First-principles data

1. BaPt2Zn2 in I4/mmm: MACE-MPA-0 (machine-learned potential) heat of formation -0.64 eV/atom
2. YScAs in P4/nmm: PET-MAD-S 1.6 (machine-learned potential) heat of formation -1.17 eV/atom
3. Ag4TeO4S in P2_13: LDA (remark: doubtful: it includes the strain energy of another functional's geometry) heat of formation -0.80 eV/atom
4. MoRu3Ni2 in Amm2: r2SCAN (remark: doubtful: it includes the strain energy of another functional's geometry) heat of formation 0.08 eV/atom
5. In3Ga3PSb5 in Cm: r2SCAN heat of formation -0.25 eV/atom
6. Mg2Pd5Ag4Au in Cm: r2SCAN heat of formation -0.30 eV/atom
7. MgZrNi2Bi2 in I-42d: HSE06 heat of formation -0.51 eV/atom
8. RuPd3Ge4 in Pm: revTPSS (remark: doubtful: it includes the strain energy of another functional's geometry) heat of formation -0.48 eV/atom
9. CaTaIr in P4/nmm: HSE06 (remark: doubtful: it includes the strain energy of another functional's geometry) heat of formation -0.51 eV/atom
10. CdHg4SeS3Te in C222: r2SCAN+D3(BJ)-ATM (remark: doubtful: it includes the strain energy of another functional's geometry) heat of formation -0.33 eV/atom
11. TiMoS2Se2 in Pm: rVV10 heat of formation -0.93 eV/atom
12. Pt4Ag2SeS5 in Cm: PET-OMat-S+D3(BJ) (machine-learned potential) heat of formation -0.37 eV/atom
13. Sr5CaSSe3Te2 in Cm: PBEsol heat of formation -1.93 eV/atom
14. TaIrZn2 in I-4m2: LDA (remark: doubtful: it includes the strain energy of another functional's geometry) heat of formation -0.26 eV/atom
15. HfSeH2 in R-3m, sheet, 1 layer thick: MACE-MPA-0+D3(BJ) (machine-learned potential) heat of formation -0.81 eV/atom
16. InGaSeTe in P6_3mc, sheet, 1 layer thick: rVV10 heat of formation -0.33 eV/atom
17. NbNi2Zn3 in P4/mmm: HSE06 (remark: doubtful: it includes the strain energy of another functional's geometry) heat of formation -0.17 eV/atom
18. WGe2 in I4/mmm: PET-OMAD-S (machine-learned potential) heat of formation -0.03 eV/atom
19. Ga3AlB4N8 in P3m1: r2SCAN heat of formation -0.69 eV/atom
20. Al4SnSiSe2 in I-4: r2SCAN-L heat of formation -0.32 eV/atom
21. Sn3ZnO4 in Amm2, sheet, 1 layer thick: BEEF-vdW (remark: doubtful: it includes the strain energy of another functional's geometry) heat of formation -1.22 eV/atom
22. YBiO3 in R-3: MS1 (remark: doubtful: it includes the strain energy of another functional's geometry) heat of formation -2.41 eV/atom
23. Ti5In4Ga in P4/mmm: r2SCAN+D3(BJ)-ATM heat of formation -0.33 eV/atom
24. MgCd2ZnSe4 in P3m1: SevenNet-l3i5 (machine-learned potential) heat of formation -0.78 eV/atom